Calculated properties

Q: What does HSE06 on r²SCAN geometries give for the nearest metal to an H on metal at interstitial H (charge -1) in non-crystalline In–Ga–Zn oxide with [In]:[Ga]:[Zn] = 2:1:3 (remark: such values missed their lab check, which had only other elements; a learned potential made the glass; some sites include a lasting rearrangement of the glass; most sites probably have a lower form)?
A: The mean magnitude of the ¹¹⁵In quadrupolar coupling constant C_Q over 6 sites where that atom is In is 350 MHz, the smallest ¹¹⁵In NMR quadrupolar coupling magnitude C_Q among 6 sites where the atom in question is indium is 128 MHz, the maximum magnitude of the ¹¹⁵In quadrupolar coupling constant C_Q over 6 In sites is 494 MHz, the ¹¹⁵In C_Q magnitude std. dev. (1σ, 6 In sites) is 123 MHz, the site-averaged ¹¹⁵In quadrupolar coupling magnitude abs(C_Q) over 3 sites bonded to 4 O and 1 H is 374 MHz and the site-averaged ¹¹⁵In quadrupolar coupling magnitude abs(C_Q) over 3 sites bonded to 5 O and 1 H is 326 MHz.

Task: estimate the HSE06 on r²SCAN geometries result for the metal atom (of those within 4 Å) whose 1s level changes most at an O vacancy (charge +2) in amorphous In-Ga-Zn oxide (In:Ga:Zn = 2:1:1) (remark: such values missed their lab check, which had only other elements; a learned potential made the glass; some sites include a lasting rearrangement of the glass).
Answer: mean magnitude of the ¹¹⁵In quadrupolar coupling constant C_Q over 17 sites where that atom is In 300 MHz, smallest ¹¹⁵In NMR quadrupolar coupling magnitude C_Q among 17 sites where the atom in question is indium 172 MHz, maximum magnitude of the ¹¹⁵In quadrupolar coupling constant C_Q over 17 In sites 492 MHz, ¹¹⁵In C_Q magnitude std. dev. (1σ, 17 In sites) 103 MHz and site-averaged magnitude of C_Q for ¹¹⁵In coordinated to 5 O (9 sites) 280 MHz

Task: estimate the HSE06 on r²SCAN geometries result for the metal atom (of those within 4 Å) whose 1s level changes most at interstitial H (charge +1) in amorphous In-Ga-Zn oxide (In:Ga:Zn = 1:3:2) (remark: such values missed their lab check, which had only other elements; a learned potential made the glass; some sites include a lasting rearrangement of the glass).
Answer: mean magnitude of the ¹¹⁵In quadrupolar coupling constant C_Q over 5 sites where that atom is In 230 MHz, smallest ¹¹⁵In NMR quadrupolar coupling magnitude C_Q among 5 sites where the atom in question is indium 118 MHz, maximum magnitude of the ¹¹⁵In quadrupolar coupling constant C_Q over 5 In sites 304 MHz and ¹¹⁵In C_Q magnitude std. dev. (1σ, 5 In sites) 80 MHz

Task: estimate the HSE06 on r²SCAN geometries result for a metal with a share of the trapped electrons at an O vacancy (charge 0) in non-crystalline In–Ga–Zn oxide with [In]:[Ga]:[Zn] = 10:1:1 (remark: such values missed their lab check, which had only other elements; a learned potential made the glass; some sites may ionize in a larger cell; some sites include a lasting rearrangement of the glass).
Answer: mean magnitude of the ¹¹⁵In quadrupolar coupling constant C_Q over 42 sites where that atom is In 210 MHz, smallest ¹¹⁵In NMR quadrupolar coupling magnitude C_Q among 42 sites where the atom in question is indium 66 MHz, maximum magnitude of the ¹¹⁵In quadrupolar coupling constant C_Q over 42 In sites 371 MHz, ¹¹⁵In C_Q magnitude std. dev. (1σ, 42 In sites) 81 MHz, site-averaged magnitude of C_Q for ¹¹⁵In coordinated to 3 O (7 sites) 289 MHz and site-averaged magnitude of C_Q for ¹¹⁵In coordinated to 4 O (24 sites) 200 MHz

Q: What does LAK on r²SCAN geometries give for the metal atom (of those within 4 Å) whose 1s level changes most at interstitial H (charge +1) in non-crystalline In–Ga–Zn oxide with [In]:[Ga]:[Zn] = 3:1:1 (remark: such values missed their lab check, which had only other elements; a learned potential made the glass; some sites aren't minima in HSE06; some sites include a lasting rearrangement of the glass)?
A: The mean magnitude of the ¹¹⁵In quadrupolar coupling constant C_Q over 22 sites where that atom is In is 224 MHz, the smallest ¹¹⁵In NMR quadrupolar coupling magnitude C_Q among 22 sites where the atom in question is indium is 144 MHz, the maximum magnitude of the ¹¹⁵In quadrupolar coupling constant C_Q over 22 In sites is 379 MHz, the ¹¹⁵In C_Q magnitude std. dev. (1σ, 22 In sites) is 63 MHz, the site-averaged magnitude of C_Q for ¹¹⁵In coordinated to 5 O (8 sites) is 241 MHz and the site-averaged magnitude of C_Q for ¹¹⁵In coordinated to 6 O (13 sites) is 208 MHz.

Q: What does r²SCAN give for the nearest metal to an H on metal at an O vacancy holding one H (charge -1; with two electrons trapped on metals) in a-In-Zn-O (cation ratio In:Zn = 2:1) (remark: such values missed their lab check, which had only other elements; a learned potential made the glass; most sites may ionize in a larger cell; some sites aren't minima in HSE06; some sites include a lasting rearrangement of the glass; most sites are probably less stable than at charge +1)?
A: The mean magnitude of the ¹¹⁵In quadrupolar coupling constant C_Q over 12 sites where that atom is In is 260 MHz, the smallest ¹¹⁵In NMR quadrupolar coupling magnitude C_Q among 12 sites where the atom in question is indium is 94 MHz, the maximum magnitude of the ¹¹⁵In quadrupolar coupling constant C_Q over 12 In sites is 438 MHz, the ¹¹⁵In C_Q magnitude std. dev. (1σ, 12 In sites) is 111 MHz, the site-averaged ¹¹⁵In quadrupolar coupling magnitude abs(C_Q) over 7 sites bonded to 4 O and 1 H is 259 MHz and the site-averaged ¹¹⁵In quadrupolar coupling magnitude abs(C_Q) over 4 sites bonded to 5 O and 1 H is 243 MHz.

Task: estimate the r²SCAN result for the nearest metal to an H on metal at interstitial H (charge -1) in amorphous In-Ga oxide (In:Ga = 2:1) (remark: such values missed their lab check, which had only other elements; a learned potential made the glass; some sites include a lasting rearrangement of the glass; most sites probably have a lower form).
Answer: mean magnitude of the ¹¹⁵In quadrupolar coupling constant C_Q over 21 sites where that atom is In 245 MHz, smallest ¹¹⁵In NMR quadrupolar coupling magnitude C_Q among 21 sites where the atom in question is indium 88 MHz, maximum magnitude of the ¹¹⁵In quadrupolar coupling constant C_Q over 21 In sites 446 MHz, ¹¹⁵In C_Q magnitude std. dev. (1σ, 21 In sites) 91 MHz, site-averaged ¹¹⁵In quadrupolar coupling magnitude abs(C_Q) over 4 sites bonded to 4 O and 1 H 223 MHz and site-averaged ¹¹⁵In quadrupolar coupling magnitude abs(C_Q) over 14 sites bonded to 5 O and 1 H 245 MHz